Simulation summary

At the r²SCAN+rVV10 shifted to the HSE06 gap level, Sr5MnS6 [C2/m, no. 12] shows a zero-frequency electronic refractive index of 2.13, an ion-clamped dielectric constant of 4.52, a real part of the complex refractive index at 589 nm of 2.21, an optical birefringence (λ → ∞) of 0.004, a birefringence at 589 nm of 0.005 and an Abbe number Vd of 19.

According to r²SCAN+rVV10 shifted to the HSE06 gap, C5H11O6P [P-1, no. 2] has a zero-frequency electronic refractive index of 1.54, an ion-clamped dielectric constant of 2.36, a real part of the complex refractive index at 589 nm of 1.54, an optical birefringence (λ → ∞) of 0.059, a birefringence at 589 nm of 0.060 and an Abbe number Vd of 84.

According to r²SCAN+rVV10 shifted to the HSE06 gap, C17H18O5 [C2, no. 5] has a zero-frequency electronic refractive index of 1.74, an ion-clamped dielectric constant of 3.03, a real part of the complex refractive index at 589 nm of 1.81, an optical birefringence (λ → ∞) of 0.312, a birefringence at 589 nm of 0.416 and an Abbe number Vd of 13.

According to r²SCAN+rVV10 shifted to the HSE06 gap, HfZrSe6 [Pm] has a zero-frequency electronic refractive index of 3.09, an ion-clamped dielectric constant of 9.56, a real part of the complex refractive index at 589 nm of 3.76, an optical birefringence (λ → ∞) of 0.671, a birefringence at 589 nm of 0.979 and a direct absorption onset at α = 1 μm⁻¹ of 1.60 eV.

At the r²SCAN shifted to the HSE06 gap level, strontium lutetium oxide (SrLu2O4) [Cmcm, no. 63] shows a zero-frequency electronic refractive index of 1.93, an ion-clamped dielectric constant of 3.73, a real part of the complex refractive index at 589 nm of 1.96, an optical birefringence (λ → ∞) of 0.054, a birefringence at 589 nm of 0.060 and an Abbe number Vd of 46.

According to r²SCAN+rVV10 shifted to the HSE06 gap, Ba2(C2O4)2·7H2O [C2/c, no. 15] has a zero-frequency electronic refractive index of 1.58, an ion-clamped dielectric constant of 2.49, a real part of the complex refractive index at 589 nm of 1.59, an optical birefringence (λ → ∞) of 0.143, a birefringence at 589 nm of 0.152 and an Abbe number Vd of 60.

At the r²SCAN shifted to the HSE06 gap level, GdGaF6 [R-3, no. 148] shows a zero-frequency electronic refractive index of 1.43, an ion-clamped dielectric constant of 2.04, a real part of the complex refractive index at 589 nm of 1.44, an optical birefringence (λ → ∞) of 0.002, a birefringence at 589 nm of 0.002 and an Abbe number Vd of 110.

At the r²SCAN shifted to the HSE06 gap+SOC level, BiInTeO6 [P-31c, no. 163] shows a zero-frequency electronic refractive index of 2.16, an ion-clamped dielectric constant of 4.68, a real part of the complex refractive index at 589 nm of 2.26, an optical birefringence (λ → ∞) of 0.025, a birefringence at 589 nm of 0.018 and an Abbe number Vd of 15.